{"formula": "BaMn2As2", "sg": "I4/mmm", "case": "-1% biaxial strain in the (001) plane", "xc": "PBEsol", "net magnetization [μ_B/atom]": 0.00}
{"formula": "PbGeCTe", "sg": "P3m1", "case": "on the lattice of PbGeCSe", "xc": "r²SCAN+rVV10", "N(E) within ~0.2 eV of E_F [states/eV per atom]": 0.218, "average Fermi velocity [10⁵ m/s]": 13.01}
{"formula": "RbCr3P5O19", "sg": "Cm", "xc": "PBE+U", "calculated lowest unoccupied minus highest occupied band energy on the Brillouin-zone sampling grid (can exceed the band gap, 0 if smaller than 0.1 eV) [eV]": 0.00}
{"formula": "TaAl5", "sg": "R-3c", "case": "+1.5% uniaxial strain along [0001]", "xc": "PBE", "calculated energy band gap [eV]": 0.00}
{"formula": "nickel(II) selenide", "sg": "R-3m", "xc": "PBE", "N(E) within ~0.4 eV of E_F [states/eV per atom]": 0.747, "largest single-site spin moment (m_max) [μ_B]": 0.287}
{"formula": "CoGe", "sg": "Pnma", "xc": "PBEsol", "N(E) within ~0.2 eV of E_F [states/eV per atom]": 0.739}
{"formula": "cadmium tin diphosphide", "sg": "P3m1", "case": "+1% uniaxial strain along [11-20]", "xc": "PBE+D3(BJ)", "N(E) within ~0.2 eV of E_F [states/eV per atom]": 0.140}
{"formula": "Al6P3As2Sb", "sg": "C2", "case": "+3.6% shear strain between [010] and [001]", "xc": "GLLB-SC", "calculated energy band gap [eV]": 1.64}